Simulation summary

formula, symmetry, case, functional, result
LaRh₆Sn₄, P6̄m2, "indium dopant on a tin site (In_Sn) (6-fold site), 25% In substitution", DFT-LDA, electronic DOS in a window of about ±0.4 eV centered on the Fermi energy 0.574 states/eV per atom
thorium monoantimonide (ThSb), Pm3̄m, "(1 1 0)-oriented surface, film thickness 16.2 Å", r2SCAN meta-GGA, calculated band gap 0.0 eV
Mg₃Ga₂SnO₈, Cm, "neutral oxygen vacancy (V_O) (site 2 of 8), 28-atom simulation cell", HSE06 hybrid DFT, average outward breathing displacement of the defect's nearest neighbours 0.023 Å; max. displacement of host atoms 0.190 Å
SrNiGe₂, P2/m, "neutral nickel interstitial (Niᵢ), 32-atom simulation cell", HSE06 hybrid DFT, electronic DOS in a window of about ±0.4 eV centered on the Fermi energy 0.319 states/eV per atom